r²SCAN+rVV10 run on ordered CdTe0.2S0.8 (I-4m2), neutral vacancy on the Te sublattice, under tellurium-rich conditions finished: unrelaxed E_form = 3.07 eV, change in total magnetic moment = 0.0 μB
HSE06 hybrid DFT run on ZnInF3 (Cmcm), (041) surface, ending in F over In, Zn, F and F, from the bulk band edges finished: ionization potential = 5.25 eV
r2SCAN meta-GGA run on Ni2ZnGe (Fm-3m), (111) surface, ending in half a plane of Ni over Zn and, on the other side, ending in half a plane of Ni over Ge finished: mean specific surface energy = 1.40 J/m^2, mean direction-averaged surface stress (tensile positive) = 3.2 N/m
PBE0 run on hexagonal La2O3 (P-3m1), N on O's site next to Sr on La's site (remark: N_O–Sr_La(+6) may not be converged; the host may rearrange around N_O–Sr_La(+4); N_O–Sr_La(+4) may not be converged) finished: E(6+/4+) - E_VBM = 0.86 eV
r2SCAN meta-GGA run on V3B2 (P4/mbm), (100)-oriented surface, V termination above B finished: work function = 4.09 eV
DD-RSH-CAM run on PbTi2O6 (C2/m), Al incorporated on the Pb sublattice finished: E(3+/−) - E_VBM = 2.00 eV, E_CBM - E(3+/−) = 0.84 eV
r²SCAN with HSE06 band edges run on silicon diphosphate (P6_3/m), C incorporated on the O sublattice, Wyckoff site 12i, x = 0.06, y = 0.33, z = 0.09 finished: E(2+/+) - E_VBM = 1.94 eV, E_CBM - E(2+/+) = 6.24 eV, E(−/2−) - E_VBM = 4.38 eV, E_CBM - E(−/2−) = 3.81 eV
r2SCAN meta-GGA run on Fe3Al13 (R3c), (02-21) surface, ending in Al over FeAl2, Al and Fe finished: work function = 4.20 eV
r²SCAN+rVV10 with HSE06 band edges run on AgAlTe2 (I-42d), Te on Al's site finished: number of unpaired electrons per defect of charge +1 = 0.00, number of unpaired electrons per defect of charge 0 = 1, number of unpaired electrons per defect of charge -1 = 0.00, number of unpaired electrons per defect of charge -2 = 1, number of unpaired electrons per defect of charge -3 = 0.00
r²SCAN with HSE06 band edges run on ordered ZnSe0.5S0.5 (P3m1), vacancy on the S sublattice, growth conditions giving the lowest defect formation energy finished: ΔEf(q = +2) with the Fermi energy at the VBM = -0.41 eV, ΔEf(q = +1) with the Fermi energy at the VBM = 1.25 eV, ΔEf(q = 0) with the Fermi energy at the VBM = 2.09 eV
r2SCAN meta-GGA run on PbOsO3 (Fd-3m), dilute solid solution of palladium (remark: it replaces Pb; with a chemical potential of -0.82 eV for the replaced atom) finished: solution energy relative to the elemental solute = 0.18 eV
r²SCAN with HSE06 band edges run on Li2MgSi (P-43m), Tb incorporated on the Li sublattice, 4e (0.23, 0.23, 0.23) (remark: further charges may be stable; 4f levels left out) finished: E(2+/+) - E_VBM = 0.41 eV, E_CBM - E(2+/+) = 0.09 eV
r2SCAN meta-GGA run on ZnAl10O16 (R3m), (11-20)-oriented surface, a half-occupied layer of Al4O8 termination above ZnAl6O8 finished: occupied surface-state energy referenced to the valence band top = 0.21 eV, energy of the lowest unoccupied surface state below the CBM = 0.88 eV, tensile surface stress τ averaged over in-plane directions = 0.3 N/m
HSE06 hybrid DFT run on La0.5Lu1.5O3 (Ia-3), random alloy finished: calculated band-gap energy (incl. SOC) = 4.92 eV
r²SCAN with HSE06 band edges run on InGa3N4 (P-43m), Mg on Ga's site finished: E(0/−) - E_VBM = 0.14 eV, E_CBM - E(0/−) = 2.00 eV
r²SCAN+rVV10 run on RbC4O3SF9 (P2_1/c) finished: nearest-neighbour bond length d(C–F) = 1.33 Å, nearest-neighbour bond length d(O–S) = 1.45 Å, nearest-neighbour bond length d(Rb–O) = 2.84 Å